## tetragonal NiSr2O3Cl in P4/nmm
PBEsol+DMFT results
maximum long-time d-shell magnetic moment in the paramagnetic phase: 0.931 Bohr magnetons
maximum instantaneous local moment of a d shell: 1.450 Bohr magnetons
m*/m_band: 2.867

## rhombohedral InCo2Fe2 in R-3m
PBEsol+DMFT results
maximum long-time d-shell magnetic moment in the paramagnetic phase: 2.305 Bohr magnetons
maximum instantaneous local moment of a d shell: 2.602 Bohr magnetons

## tetragonal Zn3Mn2Zr in P4/mmm, ε_biax = -3% in the (001) plane, all other strains zero
PBEsol+DMFT results
maximum long-time d-shell magnetic moment in the paramagnetic phase: 3.166 Bohr magnetons
maximum instantaneous local moment of a d shell: 3.368 Bohr magnetons

## orthorhombic Pd5V in Cmmm, -0.8% biaxial strain parallel to (100)
PBEsol+DMFT results
maximum long-time d-shell magnetic moment in the paramagnetic phase: 1.117 Bohr magnetons
maximum instantaneous local moment of a d shell: 2.171 Bohr magnetons
m*/m_band: 1.695

## monoclinic Sn2MoHfS8 in C2/m, +0.8% biaxial strain parallel to (001)
PBEsol+DMFT results
maximum long-time d-shell magnetic moment in the paramagnetic phase: 1.196 Bohr magnetons
maximum instantaneous local moment of a d shell: 2.052 Bohr magnetons

## Cr4Fe3Ni in P-4m2
PBEsol+DMFT results
maximum long-time d-shell magnetic moment in the paramagnetic phase: 0.510 Bohr magnetons
maximum instantaneous local moment of a d shell: 2.019 Bohr magnetons
m*/m_band: 1.555

## FeAgO4 in I-4, +1.6% biaxial strain in the (100) plane, other dimensions held
PBEsol+DMFT results
maximum long-time d-shell magnetic moment in the paramagnetic phase: 0.876 Bohr magnetons
maximum instantaneous local moment of a d shell: 1.890 Bohr magnetons

## cubic CoGaNb6 in Pm-3
PBEsol+DMFT results
maximum long-time d-shell magnetic moment in the paramagnetic phase: 0.370 Bohr magnetons
maximum instantaneous local moment of a d shell: 1.740 Bohr magnetons
m*/m_band: 1.238

## trigonal W4V2C3N3 in P3m1
PBEsol+DMFT results
maximum long-time d-shell magnetic moment in the paramagnetic phase: 0.142 Bohr magnetons
maximum instantaneous local moment of a d shell: 1.757 Bohr magnetons
m*/m_band: 1.100

## orthorhombic Co5W in Amm2
PBEsol+DMFT results
maximum long-time d-shell magnetic moment in the paramagnetic phase: 0.625 Bohr magnetons
maximum instantaneous local moment of a d shell: 1.596 Bohr magnetons
m*/m_band: 1.873

## CrPtGa in P3m1
PBEsol+DMFT results
maximum long-time d-shell magnetic moment in the paramagnetic phase: 4.104 Bohr magnetons
maximum instantaneous local moment of a d shell: 4.228 Bohr magnetons

## cubic perovskite lanthanum titanium trioxide
PBEsol+DMFT results
maximum long-time d-shell magnetic moment in the paramagnetic phase: 0.207 Bohr magnetons
maximum instantaneous local moment of a d shell: 1.318 Bohr magnetons
m*/m_band: 1.344

## rhombohedral Sn2MnMgO6 in R3
PBEsol+DMFT results
maximum long-time d-shell magnetic moment in the paramagnetic phase: 4.854 Bohr magnetons
maximum instantaneous local moment of a d shell: 4.869 Bohr magnetons

## ZrNbFe2P2 in Pmn21, +1.5% shear strain between [001] and [010]
PBEsol+DMFT results
maximum long-time d-shell magnetic moment in the paramagnetic phase: 0.252 Bohr magnetons
maximum instantaneous local moment of a d shell: 1.713 Bohr magnetons
m*/m_band: 1.299

## tetragonal MnSrAs2 in I4/mmm, at 1.5 GPa
PBEsol+DMFT results
maximum long-time d-shell magnetic moment in the paramagnetic phase: 4.270 Bohr magnetons
maximum instantaneous local moment of a d shell: 4.357 Bohr magnetons

## rhombohedral TiIn2RbCl6 in R3, -0.75% biaxial strain parallel to (0001)
PBEsol+DMFT results
maximum long-time d-shell magnetic moment in the paramagnetic phase: 0.991 Bohr magnetons
maximum instantaneous local moment of a d shell: 1.388 Bohr magnetons